[HSEsol] MgMoN2 (P63/mmc): calculated minimum direct band gap = 2.45 eV, crystal density = 6.58 g/cm3, decomposition energy (negative if stable) = -275 meV atom⁻¹
[HSE] Ag8Hg4NiGe3O16 (P1): calculated minimum direct band gap = 0.87 eV
[HSE] barium tellurate (P21/c): calculated minimum direct band gap = 4.23 eV, calculated energy gap including spin-orbit interaction = 4.23 eV
[HSE] BaSn(PO4)2 (C2/m): calculated minimum direct band gap = 6.15 eV, calculated energy gap including spin-orbit interaction = 5.97 eV, crystal density = 4.29 g/cm3, decomposition energy (negative if stable) = -26 meV atom⁻¹; vs observed: optical gap = 3.65 eV (UV absorption edge, UV-Vis absorption), density = 4.369 g/cm³ (single crystal, 298 K, X-ray density, single-crystal X-ray diffraction)